| compound | symmetry | theory | result |
|---|---|---|---|
| Ba<sub>2</sub>In<sub>3</sub>Ge<sub>2</sub> | #12 | r²SCAN | field gradient Vzz (Ba) 4.42 ×10²¹ V/m²; field gradient's asymmetry (Ba) 0.80; quadrupole coupling size (Ba) 25.2 MHz; highest NQR line (Ba) 13.9 MHz; field gradient Vzz (Ge) 5.93 ×10²¹ V/m²; field gradient's asymmetry (Ge) 0.59 |
| La2MgTiO6 | P21/c | r²SCAN | field gradient Vzz (La) -11.2 ×10²¹ V/m²; field gradient's asymmetry (La) 0.34; quadrupole coupling size (La) 55.7 MHz; highest NQR line (La) 11.8 MHz; field gradient Vzz (Mg) -0.126 ×10²¹ V/m²; field gradient's asymmetry (Mg) 0.85 |
| Ba<sub>3</sub>LaLuS<sub>6</sub> | #167 | r²SCAN+rVV10 | field gradient Vzz (S) -0.93 ×10²¹ V/m²; field gradient's asymmetry (S) 0.90; quadrupole coupling size (S) 1.55 MHz; highest NQR line (S) 0.877 MHz |
| MgNi<sub>3</sub>Zn<sub>2</sub> | #123 | r²SCAN | field gradient Vzz (Mg) -0.55 ×10²¹ V/m²; field gradient's asymmetry (Mg) 0.00; quadrupole coupling size (Mg) 2.66 MHz; highest NQR line (Mg) 0.797 MHz; field gradient Vzz (Zn) -0.93 ×10²¹ V/m²; field gradient's asymmetry (Zn) 0.00 |